First-principles data

r²SCAN predicts that Sr2Cu2MgO2Se2 (#139) has a static dielectric constant of 15.0. GGA-PBEsol gives Ca3MgF8 (#71) a static dielectric constant of 6.8. GGA-PBEsol gives silver lanthanum molybdate (#82) (external pressure of 10 GPa) a static dielectric constant of 15.2. GGA-PBEsol gives BeHgZnS3 (#44) ((100) biaxial strain, ε = -1.5%) (remark: doubtful) a static dielectric constant of 13.0. GGA-PBEsol gives Cs2SiClBr5 (I4mm) a static dielectric constant of 6.2. r²SCAN predicts that BaYAgS2Te (Cmcm) (remark: doubtful) has a static dielectric constant of 15.7. r²SCAN predicts that bismuth oxysulfide (#58) (external pressure of 8 GPa) has a static dielectric constant of 96.5. GGA-PBEsol predicts that Cs2NaIrCl6 (Fm-3m) (+1.6% uniaxial strain along [110]) has a static dielectric constant of 7.2. r2SCAN+D3(BJ) predicts that Ba2InO3Br (#129) has a static dielectric constant of 18.8. r²SCAN gives Cd2Sc3InO8 (#166) ((0001) biaxial strain, ε = -3.6%) a static dielectric constant of 12.7. r2SCAN+D3(BJ) predicts that Al3GaP2As2 (Amm2) (-1.6% uniaxial strain along [100]) has a static dielectric constant of 10.3. GGA-PBEsol predicts that Cs2AgSb (#63) (remark: doubtful) has a static dielectric constant of 12.4. r²SCAN predicts that Li2InGaS4 (I-4) (at 8 GPa) has a static dielectric constant of 7.2. r²SCAN predicts that MgCa2F6 (#162) (+3% [0001] uniaxial strain, lateral dimensions fixed) has a static dielectric constant of 6.6. GGA-PBEsol gives Rb2MgGeO4 (#82) a static dielectric constant of 9.5. GGA-PBEsol gives ordered Sr0.75Ca0.25S (#221) a static dielectric constant of 12.9.